{"formula": "silicon substituted for carbon near the interface of SiO2 with the (11-20) face of 4H-SiC", "case": "2.0 Å into the 4H-SiC from interface 1, at a site bonded to 4 Si", "xc": "DFT (r2SCAN)", "remark": "one site in one model; includes a wider rearrangement of the stack; the same calculation in HSE06 missed its lab check", "ε(+2/+1) − E_VBM, 4H-SiC [eV]": 0.33, "ε(+1/0) − E_VBM, 4H-SiC [eV]": 0.40}
{"formula": "WCl4I2 + HI → WCl3I3 + HCl (gas-phase protonolysis)", "xc": "PBE0-D3(BJ)//ωB97X-D3(BJ)", "remark": "the same calculation in ωB97M-V missed its lab check on transition metals' reaction enthalpies", "298 K reaction enthalpy [kJ/mol]": 12.4}